When a Sb-for-S substitution (Sb_S) in PdPtSTe (space group #160) (site fraction 1/7) is calculated with rev-vdW-DF2, the D(E) averaged from about 0.4 eV below to about 0.4 eV above EF is 0.516 states/eV per atom.
We ran DFT (PBEsol) on PdAsSe (space group #198) and found that its D(E) averaged from about 0.4 eV below to about 0.4 eV above EF is 0.435 states/eV per atom.